Simulation summary

compound, space group, system, theory, computed band gap [eV]
La2NiSb, Pnma, +2% uniaxial strain along [001], HSEsol, 0.00
SbS₂, C2/m, +3% (001) biaxial strain, evGW0@r²SCAN, 1.45